Relaxed structures from a DFT study of CH2CHCCH adsorbed on Ir(100)

They can include metastable forms and reference structures, such as a clean host or a free molecule. Learned potentials proposed many of the starting structures, and made any amorphous part.

A slab (C4H4Ir80), relaxed in rev-vdW-DF2 with the first 48 atoms held:
88
Lattice="10.9144 0 0 0 10.9144 0 0 0 22.5" pbc="T T F"
Ir 0 0 6
Ir 2.729 0 6
Ir 5.457 0 6
Ir 8.186 0 6
Ir 0 2.729 6
Ir 2.729 2.729 6
Ir 5.457 2.729 6
Ir 8.186 2.729 6
Ir 0 5.457 6
Ir 2.729 5.457 6
Ir 5.457 5.457 6
Ir 8.186 5.457 6
Ir 0 8.186 6
Ir 2.729 8.186 6
Ir 5.457 8.186 6
Ir 8.186 8.186 6
Ir 1.364 1.364 7.929
Ir 4.093 1.364 7.929
Ir 6.822 1.364 7.929
Ir 9.55 1.364 7.929
Ir 1.364 4.093 7.929
Ir 4.093 4.093 7.929
Ir 6.822 4.093 7.929
Ir 9.55 4.093 7.929
Ir 1.364 6.822 7.929
Ir 4.093 6.822 7.929
Ir 6.822 6.822 7.929
Ir 9.55 6.822 7.929
Ir 1.364 9.55 7.929
Ir 4.093 9.55 7.929
Ir 6.822 9.55 7.929
Ir 9.55 9.55 7.929
Ir 0 0 9.859
Ir 2.729 0 9.859
Ir 5.457 0 9.859
Ir 8.186 0 9.859
Ir 0 2.729 9.859
Ir 2.729 2.729 9.859
Ir 5.457 2.729 9.859
Ir 8.186 2.729 9.859
Ir 0 5.457 9.859
Ir 2.729 5.457 9.859
Ir 5.457 5.457 9.859
Ir 8.186 5.457 9.859
Ir 0 8.186 9.859
Ir 2.729 8.186 9.859
Ir 5.457 8.186 9.859
Ir 8.186 8.186 9.859
Ir 1.355 1.367 11.802
Ir 4.081 1.372 11.822
Ir 6.826 1.371 11.81
Ir 9.554 1.364 11.812
Ir 1.366 4.095 11.809
Ir 4.105 4.088 11.839
Ir 6.814 4.085 11.84
Ir 9.543 4.096 11.815
Ir 1.359 6.817 11.812
Ir 4.091 6.827 11.834
Ir 6.822 6.813 11.821
Ir 9.55 6.826 11.824
Ir 1.363 9.541 11.812
Ir 6.825 9.543 11.818
Ir 9.556 9.543 11.821
Ir 4.091 9.556 11.812
Ir 0.011 0.001 13.633
Ir 8.219 0.001 13.628
Ir 2.69 2.743 13.629
Ir 8.196 2.728 13.645
Ir 10.907 2.733 13.634
Ir 0.001 5.455 13.637
Ir 2.719 5.455 13.64
Ir 8.183 5.457 13.641
Ir 0.011 8.181 13.642
Ir 8.181 8.181 13.643
Ir 2.679 0.011 13.7
Ir 5.569 0.011 13.675
Ir 5.426 2.689 13.726
Ir 5.457 5.461 13.656
Ir 2.744 8.199 13.719
Ir 5.435 8.199 13.717
C 4.055 10.419 15.118
C 4.059 8.953 15.171
C 4.999 0.408 15.731
C 4.901 1.893 15.706
H 3.881 2.262 15.912
H 4.078 8.442 16.146
H 5.631 2.369 16.374
H 5.734 10.887 16.421

A slab (C4H4Ir80), relaxed in rev-vdW-DF2 with the first 48 atoms held:
88
Lattice="10.9144 0 0 0 10.9144 0 0 0 22.5" pbc="T T F"
Ir 0 0 6
Ir 2.729 0 6
Ir 5.457 0 6
Ir 8.186 0 6
Ir 0 2.729 6
Ir 2.729 2.729 6
Ir 5.457 2.729 6
Ir 8.186 2.729 6
Ir 0 5.457 6
Ir 2.729 5.457 6
Ir 5.457 5.457 6
Ir 8.186 5.457 6
Ir 0 8.186 6
Ir 2.729 8.186 6
Ir 5.457 8.186 6
Ir 8.186 8.186 6
Ir 1.364 1.364 7.929
Ir 4.093 1.364 7.929
Ir 6.822 1.364 7.929
Ir 9.55 1.364 7.929
Ir 1.364 4.093 7.929
Ir 4.093 4.093 7.929
Ir 6.822 4.093 7.929
Ir 9.55 4.093 7.929
Ir 1.364 6.822 7.929
Ir 4.093 6.822 7.929
Ir 6.822 6.822 7.929
Ir 9.55 6.822 7.929
Ir 1.364 9.55 7.929
Ir 4.093 9.55 7.929
Ir 6.822 9.55 7.929
Ir 9.55 9.55 7.929
Ir 0 0 9.859
Ir 2.729 0 9.859
Ir 5.457 0 9.859
Ir 8.186 0 9.859
Ir 0 2.729 9.859
Ir 2.729 2.729 9.859
Ir 5.457 2.729 9.859
Ir 8.186 2.729 9.859
Ir 0 5.457 9.859
Ir 2.729 5.457 9.859
Ir 5.457 5.457 9.859
Ir 8.186 5.457 9.859
Ir 0 8.186 9.859
Ir 2.729 8.186 9.859
Ir 5.457 8.186 9.859
Ir 8.186 8.186 9.859
Ir 1.36 1.367 11.81
Ir 4.093 1.365 11.807
Ir 6.822 1.362 11.812
Ir 9.546 1.371 11.81
Ir 1.354 4.097 11.816
Ir 4.088 4.09 11.81
Ir 6.827 4.098 11.813
Ir 9.556 4.095 11.822
Ir 1.366 6.826 11.83
Ir 4.095 6.818 11.825
Ir 6.815 6.831 11.838
Ir 9.555 6.815 11.827
Ir 4.096 9.55 11.816
Ir 6.808 9.545 11.832
Ir 9.544 9.548 11.809
Ir 1.369 9.551 11.812
Ir 2.727 0.021 13.628
Ir 5.456 0.014 13.641
Ir 8.186 0.002 13.634
Ir 10.908 0.012 13.633
Ir 2.728 2.708 13.628
Ir 5.464 2.718 13.636
Ir 8.186 2.729 13.636
Ir 10.91 2.721 13.639
Ir 5.479 5.424 13.626
Ir 8.2 5.454 13.643
Ir 8.184 8.193 13.645
Ir 10.872 8.233 13.636
Ir 2.798 5.341 13.749
Ir 0.015 5.489 13.738
Ir 5.418 8.167 13.722
Ir 2.7 8.284 13.724
C 2.403 6.801 15.17
C 1.317 5.907 15.273
C 4.728 7.756 15.734
C 3.24 7.785 15.78
H 5.149 6.771 15.995
H 1.157 5.361 16.214
H 5.172 8.547 16.353
H 2.769 8.465 16.5

A slab (C4H4Ir80), relaxed in rev-vdW-DF2 with the first 48 atoms held:
88
Lattice="10.9144 0 0 0 10.9144 0 0 0 22.5" pbc="T T F"
Ir 0 0 6
Ir 2.729 0 6
Ir 5.457 0 6
Ir 8.186 0 6
Ir 0 2.729 6
Ir 2.729 2.729 6
Ir 5.457 2.729 6
Ir 8.186 2.729 6
Ir 0 5.457 6
Ir 2.729 5.457 6
Ir 5.457 5.457 6
Ir 8.186 5.457 6
Ir 0 8.186 6
Ir 2.729 8.186 6
Ir 5.457 8.186 6
Ir 8.186 8.186 6
Ir 1.364 1.364 7.929
Ir 4.093 1.364 7.929
Ir 6.822 1.364 7.929
Ir 9.55 1.364 7.929
Ir 1.364 4.093 7.929
Ir 4.093 4.093 7.929
Ir 6.822 4.093 7.929
Ir 9.55 4.093 7.929
Ir 1.364 6.822 7.929
Ir 4.093 6.822 7.929
Ir 6.822 6.822 7.929
Ir 9.55 6.822 7.929
Ir 1.364 9.55 7.929
Ir 4.093 9.55 7.929
Ir 6.822 9.55 7.929
Ir 9.55 9.55 7.929
Ir 0 0 9.859
Ir 2.729 0 9.859
Ir 5.457 0 9.859
Ir 8.186 0 9.859
Ir 0 2.729 9.859
Ir 2.729 2.729 9.859
Ir 5.457 2.729 9.859
Ir 8.186 2.729 9.859
Ir 0 5.457 9.859
Ir 2.729 5.457 9.859
Ir 5.457 5.457 9.859
Ir 8.186 5.457 9.859
Ir 0 8.186 9.859
Ir 2.729 8.186 9.859
Ir 5.457 8.186 9.859
Ir 8.186 8.186 9.859
Ir 1.362 1.371 11.815
Ir 4.093 1.361 11.812
Ir 6.828 1.359 11.821
Ir 9.545 1.364 11.824
Ir 1.372 4.1 11.84
Ir 4.086 4.089 11.81
Ir 6.829 4.089 11.818
Ir 9.558 4.093 11.821
Ir 1.369 6.809 11.839
Ir 4.085 6.833 11.822
Ir 6.816 6.823 11.812
Ir 9.544 6.823 11.834
Ir 1.363 9.548 11.809
Ir 4.09 9.559 11.802
Ir 6.831 9.551 11.812
Ir 9.554 9.556 11.812
Ir 2.724 0.007 13.634
Ir 0 2.732 13.641
Ir 2.729 2.719 13.645
Ir 5.456 2.695 13.628
Ir 8.19 2.733 13.643
Ir 0.002 8.195 13.64
Ir 2.713 8.224 13.63
Ir 0.003 10.913 13.637
Ir 5.457 10.903 13.633
Ir 8.19 10.903 13.641
Ir 5.445 5.344 13.675
Ir 2.767 5.488 13.726
Ir 8.171 5.48 13.718
Ir 10.91 5.457 13.656
Ir 5.446 8.236 13.699
Ir 8.171 8.17 13.719
C 5.947 6.859 15.119
C 7.414 6.856 15.17
C 5.041 5.917 15.73
C 3.558 6.021 15.705
H 3.192 7.044 15.909
H 7.924 6.838 16.146
H 5.472 5.182 16.422
H 3.076 5.296 16.373
